Calculated properties

Crystal	Symmetry	Method	Hole effective mass (harmonic mean over directions) [m0]
cubic Ir2ZnS4	Fd-3m, No. 227	r2SCAN	1.129